Task: estimate the ωB97M-V//ωB97X-D3(BJ) result for gaseous NbO(OMe) (name: methoxooxoniobium).
Answer: energy change of the cation on relaxation from the neutral geometry -0.24 eV

Task: estimate the ωB97M-V//ωB97X-D3(BJ) result for gaseous TaCl5(NH3) (name: amminepentachlorotantalum).
Answer: energy change of the cation on relaxation from the neutral geometry -0.94 eV and ΔE_relax (anion, neutral geometry → anion geometry) -0.31 eV

Task: estimate the ωB97M-V//ωB97X-D3(BJ) result for gaseous VO(OiPr) (name: isopropoxooxovanadium).
Answer: energy change of the cation on relaxation from the neutral geometry -0.77 eV and ΔE_relax (anion, neutral geometry → anion geometry) -0.15 eV

Task: estimate the ωB97M-V//ωB97X-D3(BJ) result for gaseous CFCl2 (name: dichlorofluoromethyl radical).
Answer: energy change of the cation on relaxation from the neutral geometry -1.07 eV and ΔE_relax (anion, neutral geometry → anion geometry) -1.31 eV

Task: estimate the ωB97M-V//ωB97X-D3(BJ) result for gaseous InI (name: indium monoiodide) (remark: the ion may have a lower form).
Answer: energy change of the cation on relaxation from the neutral geometry 0.02 eV

Q: What does ωB97M-V//ωB97X-D3(BJ) give for gaseous AgBr (name: silver monobromide)?
A: The energy change of the cation on relaxation from the neutral geometry is -0.08 eV and the ΔE_relax (anion, neutral geometry → anion geometry) is -0.10 eV.

Task: estimate the ωB97M-V//ωB97X-D3(BJ) result for gaseous SiCl2(OH) (name: dichloro(hydroxo)silicon).
Answer: energy change of the cation on relaxation from the neutral geometry -1.39 eV and ΔE_relax (anion, neutral geometry → anion geometry) -1.14 eV

Q: What does ωB97M-V//ωB97X-D3(BJ) give for gaseous V(OH)3 (name: trihydroxovanadium)?
A: The energy change of the cation on relaxation from the neutral geometry is -0.88 eV and the ΔE_relax (anion, neutral geometry → anion geometry) is -0.64 eV.